At the r²SCAN level, the Ca$_3$AgSi$_3$ (20$\bar{1}$) surface (#12) (remark: on (20−1), N next to Ca, H to Ca and Si) shows a r2SCAN activation energy for dissociation of adsorbed NH$_3$ of 1.00 eV, a r2SCAN E$_{act}$ for surface dissociation of NH$_3$ (gas-phase initial state) of 0.15 eV, an E$_{ads}$(dissociated NH$_3$, adjacent fragments, r2SCAN) of -0.48 eV and an energy of the NH$_3$ dissociation transition state with the r2SCAN functional of 0.15 eV.

According to r²SCAN, the CuAu-I Ga$_{0.5}$Al$_{0.5}$As (112) surface (remark: on (112), N next to Al, H to As) has a r2SCAN activation energy for dissociation of adsorbed NH$_3$ of 1.14 eV, an energy of the NH$_3$ dissociation transition state with the r2SCAN functional of -0.44 eV and an E$_{ads}$(dissociated NH$_3$, adjacent fragments, r2SCAN) of -0.78 eV.

At the r²SCAN level, the C15b LuMgNi$_4$ (111) surface (remark: on the second side of (111), nearest to Ni) shows a r2SCAN activation energy for dissociation of adsorbed NH$_3$ of 0.20 eV, an energy of the NH$_3$ dissociation transition state with the r2SCAN functional of -0.9 eV and an E$_{ads}$(dissociated NH$_3$, adjacent fragments, r2SCAN) of -2.23 eV.

According to r²SCAN, the CaZnGe (0001) surface (#194) (remark: on (0001), N next to Ca, H to Ca and Ge) has a r2SCAN activation energy for dissociation of adsorbed NH$_3$ of 0.67 eV, an energy of the NH$_3$ dissociation transition state with the r2SCAN functional of -0.21 eV and an E$_{ads}$(dissociated NH$_3$, adjacent fragments, r2SCAN) of -1.49 eV.

According to r²SCAN, the Ga$_4$Al$_{12}$GeAs$_{15}$ (10$\bar{1}$1) surface (#160) (remark: on the Al4GeAs3 side of (10−11), N next to Al, H to Ge) has a r2SCAN activation energy for dissociation of adsorbed NH$_3$ of 1.16 eV, an energy of the NH$_3$ dissociation transition state with the r2SCAN functional of -0.47 eV and an E$_{ads}$(dissociated NH$_3$, adjacent fragments, r2SCAN) of -0.91 eV.

At the r²SCAN level, the (10-12) surface of Sm2HfN3 (P-3m1) (remark: on (10−12), N next to Hf, H to Hf and N) shows a r2SCAN activation energy for dissociation of adsorbed NH$_3$ of 0.44 eV and an energy of the NH$_3$ dissociation transition state with the r2SCAN functional of -0.32 eV.

According to r²SCAN, the NiAs-type ScTe (10$\bar{1}$0) surface (#194) (remark: on (10−10), next to Sc) has a r2SCAN activation energy for dissociation of adsorbed NH$_3$ of 1.20 eV, a r2SCAN E$_{act}$ for surface dissociation of NH$_3$ (gas-phase initial state) of 0.13 eV, an E$_{ads}$(dissociated NH$_3$, adjacent fragments, r2SCAN) of -1.29 eV and an energy of the NH$_3$ dissociation transition state with the r2SCAN functional of 0.13 eV.

According to r²SCAN, the (111) face of HoNi4Au (No. 216) (remark: on the Ni side of (111), nearest to Ni) has a r2SCAN activation energy for dissociation of adsorbed NH$_3$ of 0.60 eV, an E$_{ads}$(dissociated NH$_3$, adjacent fragments, r2SCAN) of -1.46 eV and an energy of the NH$_3$ dissociation transition state with the r2SCAN functional of -0.03 eV.

According to r²SCAN, the NiSc$_7$S$_6$ (3$\bar{2}$$\bar{1}$2) surface (#148) (remark: on (3−2−12), N next to Sc, H to Ni and Sc) has a r2SCAN activation energy for dissociation of adsorbed NH$_3$ of 0.71 eV, an energy of the NH$_3$ dissociation transition state with the r2SCAN functional of -0.25 eV and an E$_{ads}$(dissociated NH$_3$, adjacent fragments, r2SCAN) of -1.36 eV.

According to r²SCAN, the Zr$_5$C$_4$N (10$\bar{1}$10) surface (#166) (remark: on (1 0 −1 10), N next to Zr, H to C and Zr) has a r2SCAN activation energy for dissociation of adsorbed NH$_3$ of 0.81 eV and an energy of the NH$_3$ dissociation transition state with the r2SCAN functional of -0.08 eV.

According to r²SCAN, the (10-10) surface of Sc4As3Se (P-6m2) (remark: on the As side of (10−10), N next to Sc, H to As and Sc) has a r2SCAN activation energy for dissociation of adsorbed NH$_3$ of 0.91 eV, an energy of the NH$_3$ dissociation transition state with the r2SCAN functional of -0.33 eV and an E$_{ads}$(dissociated NH$_3$, adjacent fragments, r2SCAN) of -0.81 eV.

At the r²SCAN level, the CaAgGe (100) surface (#62) (remark: on (100), N next to Ca, H to Ca and Ge) shows a r2SCAN activation energy for dissociation of adsorbed NH$_3$ of 0.74 eV and an energy of the NH$_3$ dissociation transition state with the r2SCAN functional of -0.22 eV.

According to r²SCAN, the (13-41) surface of Li3Mg22ZrGe13 (R3) (remark: on the Mg12Zr side of (13−41), N next to Zr, H to Ge and Zr) has a r2SCAN activation energy for dissociation of adsorbed NH$_3$ of 0.91 eV, an energy of the NH$_3$ dissociation transition state with the r2SCAN functional of -0.62 eV and an E$_{ads}$(dissociated NH$_3$, adjacent fragments, r2SCAN) of -1.27 eV.

At the r²SCAN level, the Sc$_6$As$_5$Se (01$\bar{1}$11) surface (#160) (remark: on the first side of (0 1 −1 11), N next to Sc, H to As) shows a r2SCAN activation energy for dissociation of adsorbed NH$_3$ of 0.87 eV, an energy of the NH$_3$ dissociation transition state with the r2SCAN functional of -0.64 eV and an E$_{ads}$(dissociated NH$_3$, adjacent fragments, r2SCAN) of -1.99 eV.

According to r²SCAN, the CaCoSi$_2$ (010) surface (#63) (remark: on the first side of (010), N next to Ca, H to Ca and Si) has a r2SCAN activation energy for dissociation of adsorbed NH$_3$ of 0.69 eV and an energy of the NH$_3$ dissociation transition state with the r2SCAN functional of -0.13 eV.

According to r²SCAN, the (110) surface of Ni2HfGa (Fm-3m) (remark: on (110), N next to Hf, H to Hf and Ni) has a r2SCAN activation energy for dissociation of adsorbed NH$_3$ of 0.80 eV, an energy of the NH$_3$ dissociation transition state with the r2SCAN functional of -0.57 eV and an E$_{ads}$(dissociated NH$_3$, adjacent fragments, r2SCAN) of -2.22 eV.

According to r²SCAN, the CoSc$_5$Se$_5$ (010) surface (#12) (remark: on (010), N next to Co and Sc, H to Co) has a r2SCAN activation energy for dissociation of adsorbed NH$_3$ of 0.24 eV and an energy of the NH$_3$ dissociation transition state with the r2SCAN functional of -0.82 eV.

According to r²SCAN, the K$_5$Tl$_3$O (100) surface (#71) (remark: on (100), N next to K, H to K and O) has a r2SCAN activation energy for dissociation of adsorbed NH$_3$ of 0.16 eV and an energy of the NH$_3$ dissociation transition state with the r2SCAN functional of -0.32 eV.

At the r²SCAN level, the LuNiSn (101) surface (#62) (remark: on (101), N next to Lu, H to Lu and Ni) shows a r2SCAN activation energy for dissociation of adsorbed NH$_3$ of 0.61 eV and an energy of the NH$_3$ dissociation transition state with the r2SCAN functional of -0.61 eV.

According to r²SCAN, the (122) surface of Y15Ga3TeS11 (P1) (remark: on the first side of (122), N next to Y, H to Ga and Y) has a r2SCAN activation energy for dissociation of adsorbed NH$_3$ of 0.91 eV, an E$_{ads}$(dissociated NH$_3$, adjacent fragments, r2SCAN) of -1.20 eV and an energy of the NH$_3$ dissociation transition state with the r2SCAN functional of -0.15 eV.

At the r²SCAN level, the Nd$_4$SmTbTa$_2$N$_8$ (100) surface (#12) (remark: on (100), next to Nd) shows a r2SCAN activation energy for dissociation of adsorbed NH$_3$ of 0.88 eV, an E$_{ads}$(dissociated NH$_3$, adjacent fragments, r2SCAN) of -2.64 eV and an energy of the NH$_3$ dissociation transition state with the r2SCAN functional of -0.04 eV.

At the r²SCAN level, the SrLaCu$_2$Ge$_2$N$_2$ (111) surface (#99) (remark: on the second side of (111), nearest to La and N) shows a r2SCAN activation energy for dissociation of adsorbed NH$_3$ of 0.60 eV, an energy of the NH$_3$ dissociation transition state with the r2SCAN functional of -0.17 eV and an E$_{ads}$(dissociated NH$_3$, adjacent fragments, r2SCAN) of -0.51 eV.

According to r²SCAN, the YTa$_3$C$_4$ (01$\bar{1}$8) surface (#166) (remark: on (01−18), N next to Y, H to C and Y) has a r2SCAN activation energy for dissociation of adsorbed NH$_3$ of 0.74 eV and an energy of the NH$_3$ dissociation transition state with the r2SCAN functional of -0.27 eV.

At the r²SCAN level, the (001) surface of Tb8CrTe13Cl (Cmc21) (remark: on the Te side of (001), N next to Tb, H to Tb and Te) shows a r2SCAN activation energy for dissociation of adsorbed NH$_3$ of 1.58 eV, a r2SCAN E$_{act}$ for surface dissociation of NH$_3$ (gas-phase initial state) of 0.48 eV, an E$_{ads}$(dissociated NH$_3$, adjacent fragments, r2SCAN) of 0.00 eV and an energy of the NH$_3$ dissociation transition state with the r2SCAN functional of 0.48 eV.